DFT results

- tetragonal ZrAu (P4/nmm): PBEsol C$_{13}$ 112.8 GPa, C$_{33}$ 216.6 GPa, C$_{44}$ 80.86 GPa, ν$_{VRH}$ 0.308, polycrystalline P-wave velocity 4.299 km/s, transverse wave speed c$_{T}$ in a polycrystalline solid 2.264 km/s
- tetragonal La$_{2}$PSe (P4/mmm): LDA C$_{13}$ 23.09 GPa, C$_{33}$ 214.9 GPa, C$_{44}$ 29.22 GPa, ν$_{VRH}$ 0.266, polycrystalline P-wave velocity 4.955 km/s, transverse wave speed c$_{T}$ in a polycrystalline solid 2.799 km/s
- hexagonal TiAgZn (P$\bar{6}$m2): PBEsol C$_{13}$ 69.60 GPa, C$_{33}$ 199.5 GPa, C$_{44}$ 16.44 GPa, ν$_{VRH}$ 0.354, polycrystalline P-wave velocity 4.721 km/s, transverse wave speed c$_{T}$ in a polycrystalline solid 2.246 km/s
- rhombohedral BaAuH$_{3}$ (R3m): PBEsol C$_{13}$ 15.38 GPa, C$_{33}$ 39.07 GPa, C$_{44}$ 9.89 GPa, ν$_{VRH}$ 0.295, polycrystalline P-wave velocity 2.614 km/s, transverse wave speed c$_{T}$ in a polycrystalline solid 1.410 km/s
- rhombohedral ScZn$_{3}$InO$_{6}$ (R3m): PBEsol C$_{13}$ 93.49 GPa, C$_{33}$ 227.3 GPa, C$_{44}$ 43.85 GPa, ν$_{VRH}$ 0.352, polycrystalline P-wave velocity 6.241 km/s, transverse wave speed c$_{T}$ in a polycrystalline solid 2.979 km/s
- tetragonal CaMgAsBr (P4/nmm): PBEsol C$_{13}$ 25.52 GPa, C$_{33}$ 49.08 GPa, C$_{44}$ 1.61 GPa, ν$_{VRH}$ 0.395
- HfTeF2 (R3m): PBEsol C$_{13}$ 53.05 GPa, C$_{33}$ 160.0 GPa, C$_{44}$ 40.72 GPa, ν$_{VRH}$ 0.318, polycrystalline P-wave velocity 4.416 km/s, transverse wave speed c$_{T}$ in a polycrystalline solid 2.281 km/s
- TaRh (P4/mmm): PBEsol C$_{13}$ 194.2 GPa, C$_{33}$ 428.8 GPa, C$_{44}$ 123.5 GPa, ν$_{VRH}$ 0.338, polycrystalline P-wave velocity 5.041 km/s, transverse wave speed c$_{T}$ in a polycrystalline solid 2.494 km/s